Calculated properties

We ran optB88-vdW on NaLiSrSiO4 (I-4) and found that its formation energy per atom is -2.8 eV per atom.

We ran r²SCAN on Sc4In3N7 (Immm) and found that its formation energy per atom is -1.2 eV per atom.